DFT results

According to HSE06 at r2SCAN's lattice, a pair made of a N vacancy and B substituting for Ga in hexagonal GaN (Cs-symmetric defect, net charge +3) has an average distance between the defect B atom and 3 neighboring N atoms of 1.524 Å.